First-principles data

We ran r²SCAN on regular Ge-Ge bond near the GeO2/Ge(001) interface (1.1 Å into the Ge from interface 1, total charge 0, reaction: Ge-Ge + HF → Ge-F + H-Ge) (remark: one path at one site in one model; more than one step, with one saddle converged; only H's modes are counted; not checked against measurements) and found that its change in forward barrier height due to zero-point energy, for hydrogen is -0.157 eV, its zero-point vibrational energy (ZPVE) correction to the forward barrier height, deuterium case is -0.111 eV, its zero-point contribution to the barrier of the back reaction with hydrogen is -0.070 eV, its ΔZPE of the reverse barrier with deuterium is -0.050 eV, its ZPE correction to the reaction energy (H) is -0.087 eV and its change in reaction energy due to zero-point energy, deuterated is -0.061 eV. We ran r²SCAN+rVV10 with HSE06 band edges on Au at an interstitial site in 2H-MoS2 (space group P63/mmc, no. 194) (remark: a lower state may be missing; a further charge may be stable) and found that its q_max (stable charge states) is 1 e and its lowest charge state that is stable is -1 e. When the decomposition of surface-bound CH2NH to surface-bound CHNH and hydrogen adatom on Ru(10-15) is calculated with RPBE//rev-vdW-DF2 (remark: not checked against measurements), the reaction energy at infinite separation of the adsorbed species is -0.07 eV. We ran optB88-vdW//rev-vdW-DF2 on Ir(111) with adsorbed IrF3 (remark: the same calculation in rev-vdW-DF2 missed its lab check) and found that its surface binding energy of the adsorbate, Eb (negative if bound) is -4.23 eV and its E_form (ref. Ir(s), HF(g), H2(g)) is 1.00 eV. When one Co atom on free-standing graphene with a 21.8° tilt boundary of pentagons and heptagons is calculated with HSE06+rVV10 on r²SCAN+rVV10 geometries (remark: the same calculation in r2SCAN+rVV10 missed its lab check), the Eb at the lowest-energy site, relative to the free atom (positive = bound) is 0.74 eV, the energy of the transition state for crossing the sheet, with the free atom as zero is 4.09 eV, the energy relative to an adatom on the pristine sheet at its deepest site is -0.46 eV and the relative energy of the pass-through transition state (zero: adatom on pristine sheet) is 4.36 eV. When the bimolecular gas-phase abstraction step SiH3 + TiCl4 → SiH3Cl + TiCl3 is calculated with r²SCAN-D4//ωB97X-D3(BJ) (remark: the same calculation in ωB97M-V missed its lab check on transition metals' reaction enthalpies), the ΔH_rxn at 298 K is -43.6 kJ mol⁻¹. We ran HSE06 (partly with r²SCAN force constants) + T-matrix and Boltzmann transport on a substitutional Pb dopant in diamond-cubic Ge (neutral, 1e20 defects/cm³) (remark: the same calculation in r2SCAN missed its lab check) and found that its phononic thermal conductivity kph at 200 K is 54.3 W/m·K, its phononic thermal conductivity kph at 400 K is 30.8 W/m·K and its phononic thermal conductivity kph at 600 K is 21.8 W/m·K. When the gas-phase reaction AlH2(dmap) → AlH2 + dmap (dmap: 1-dimethylamino-2-propoxide) is calculated with PBE0-D3(BJ) (remark: not checked against measurements), the enthalpy of reaction at 298 K is 544.6 kJ mol⁻¹ and the ΔS_reaction (T = 298 K, P = 1 bar) is 195 J/(mol K). We ran PBE0-D3(BJ)//ωB97X-D3(BJ) on the protonolysis reaction MoOCl3(g) + CH3OH(g) → MoO(CH3O)Cl2(g) + HCl(g) (remark: the same calculation in ωB97M-V missed its lab check on transition metals' reaction enthalpies) and found that its ΔH_rxn at 298 K is 1.0 kJ mol⁻¹. When B on Mg's site in MgO (space group Fm-3m) (charge 0, spin 1/2, about C3v symmetry, nucleus: O with 1 B at 1.53 Å and 5 Mg at 2.09 to 2.38 Å, 1.53 Å from the atom with the most spin, mean of 3 alike) is calculated with r²SCAN on HSE06 geometries, the oxygen-17 quadrupole coupling constant (QCC) is -4.28 MHz and the Voronoi atomic spin population ρ is 0.042 electrons. We ran r²SCAN on HSE06 geometries on a defect pair of the O vacancy and a Mg substitutional on In in bixbyite In2O3 (charge +2, spin 1/2, on the In site with 6 O at a mean 2.19 Å, about C1 symmetry, nucleus: In with 5 O at 2.10 to 2.21 Å, 2.61 Å from the atom with the most spin) and found that its ¹¹⁵In nuclear quadrupole coupling constant is -127 MHz and its Voronoi atomic spin population ρ is -0.003 electrons. When dissociative electron attachment to gas-phase GeCl(OH)2 producing GeCl(OH)⁻ and OH is calculated with PBE0-D3(BJ)//ωB97X-D3(BJ) (remark: not checked against measurements), the 0 K thermochemical threshold energy is 1.27 eV. When bis(cyclopentadienyl)cobalt adsorbed on O-covered TiN(111) (1 ML O in the sites the next N layer would occupy), 1/3 of the O carrying H (0.93 nm² cell) is calculated with transition-state theory on r²SCAN+rVV10 (remark: not checked against measurements), the activation energy for molecular desorption from the Arrhenius equation at 250 °C is 0.81 eV, the log10 A (s⁻¹), molecular desorption, 250 °C is 17.7, the log10 of the rate coefficient for molecular desorption in s⁻¹ at 150 °C is 8.1, the log10 of the rate coefficient for molecular desorption in s⁻¹ at 250 °C is 10.0, the log10 of the rate coefficient for molecular desorption in s⁻¹ at 350 °C is 11.2 and the log10 of the rate coefficient for molecular desorption in s⁻¹ at 450 °C is 12.1. We ran r²SCAN on interstitially incorporated Mg in amorphous Ti42Si8N50 (relaxed from the largest voids, mean over sites) (remark: a learned potential made the glass) and found that its Bader charge of Mg at rest is 1.69 e, its atoms-in-molecules (AIM) volume of Mg at its stable site is 5.3 Å^3, its Mg magnetic moment at the energy minimum is 0.0 μ_B and its shortest Mg–X distance (X = any atom), relaxed geometry is 2.06 Å. When MoO2Cl2 adsorbed on a full inhibitor layer of trimethylamine (bound by NMe3 → C3H8N* + ½ H2; 3.3 per nm²), less one molecule per cell, on bare Mo(110) (1.54 nm² cell) is calculated with rev-vdW-DF2//r²SCAN+rVV10 (remark: not checked against measurements; a better pose may have been missed; its electronic state is in doubt), the molecular adsorption energy (negative if bound) is -4.08 eV. We ran harmonic transition-state theory on optB88-vdW//rev-vdW-DF2 on *AlH(CH3)2Br + *ScBr2 → *AlH(CH3)Br + *Sc(CH3)Br2 on the mixed Al/Sc-terminated Al3Sc(111) surface (remark: the same calculation in rev-vdW-DF2 missed its lab check on barriers; the saddle is only one stage's, and another may be higher; DFT didn't follow the whole path) and found that its log10 of the forward rate constant in s⁻¹ at 200 °C, per site at unit coverages is 4.9, its log10 of the forward rate constant in s⁻¹ at 300 °C, per site at unit coverages is 6.2, its log10 of the forward rate constant in s⁻¹ at 400 °C, per site at unit coverages is 7.1 and its log10 of the reverse reaction rate per site in s⁻¹ at unit coverages and 300 °C is 5.2. When the band of the antisymmetric Mo-F stretch of F bonded to Mo (4 modes per cell) at the reacting site before the step O-MoF5* + H2O → O-MoF4(OH)* + HF (earlier: MoF6 binds at O-H and loses F as HF) on hydroxylated α-Al2O3(0001), with 15.3 bridging OH per nm² (1.4 nm² cell) is calculated with PBEsol (remark: such values missed their lab check in r2SCAN+rVV10; less sure, as it couples to atoms that were held), the ω_harm (intensity-weighted mean) is 603 cm⁻¹. We ran r²SCAN on Cl on the Ni site at the coincidence interface between NiAl(110) and Ta-terminated TaN(0001) in the WC structure (substituting for Ni 0.5 Å from the interface plane, one solute atom per 1.51 nm², matched at 13:20 surface cells, rotated by 16.1°, TaN strained by 1.5% and -0.6%) (remark: not checked against measurements; an idealized interface, with no sites tried inside the TaN) and found that its solute segregation energy, referenced to a substitutional site in bulk NiAl (negative values favour segregation) is -1.10 eV. When the gas-phase dissociation SiMe3(NC4H8) → SiMe2(NC4H8) + CH3 (ligand: pyrrolidino) is calculated with r²SCAN-D4//ωB97X-D3(BJ) (remark: not checked against measurements), the BDE(0 K) is 3.53 eV. We ran PBEsol on migration of the B interstitial in Si-I (path: the lowest for long-range travel, charge +1) (remark: a rival form or path lies close; the same calculation in r2SCAN missed its lab check) and found that its ΔP_min, lowest principal value of the transition-state elastic dipole tensor less the orientational average of the ground-state one (P > 0 for expansion) is 8.5 eV, its middle principal value of the elastic dipole difference between the transition state and the orientational average of the ground state, positive for expansion is 8.5 eV and its max. principal value of the migration dipole tensor, transition state minus orientational average of the ground state (> 0 for expansion) is 17.5 eV. We ran CCSD(T)//ωB97X-D3(BJ) on the gas-phase dissociative electron attachment e⁻ + SbH2(vinyl) → SbH2 + C2H3⁻ (remark: not checked against measurements) and found that its 0 K thermochemical threshold energy is 2.04 eV. When O2 dissociation (O2* → 2 O*) on Rh(111) with 1.9 preadsorbed acac ligands per nm² (1.57 nm² cell, acac: acetylacetonate) is calculated with harmonic transition-state theory on rev-vdW-DF2 (remark: this method missed its lab check on clean surfaces' barriers), the log10 of the forward rate constant in s⁻¹ at 200 °C is 12.3, the log10 of the forward rate constant in s⁻¹ at 300 °C is 12.4, the log10 of the forward rate constant in s⁻¹ at 400 °C is 12.5 and the log10 of the reverse reaction rate per site in s⁻¹ at unit coverages and 300 °C is -9.4. We ran r²SCAN ΔSCF on an In atom (neighbours O at 2.00, 2.01, 2.13, 2.14 and 2.55 Å; nearest metal Ga at 3.24 Å; 3.0 Å from the defect) at an O vacancy (charge +2; the missing O was bonded to 4 In; nearest metals In at 2.3 Å, In at 2.3 Å, In at 2.5 Å, In at 3.0 Å and In at 3.2 Å) in amorphous InGaO_x (In/Ga = 3/1) (remark: not checked against measurements; a learned potential made the glass; includes a lasting rearrangement of the glass; without the cell's charged background, about 0.2 eV higher per unit of positive charge) and found that its ΔBE(In 3d) relative to the In mean in the defect-free film is 0.34 eV. We ran rev-vdW-DF2//r²SCAN+rVV10 on OH adsorbate on a clean TiO2(101) substrate (anatase phase) (coverage 0.86 per nm², intact) (remark: not checked against measurements) and found that its adsorption energy, negative when adsorption is favourable is -1.00 eV.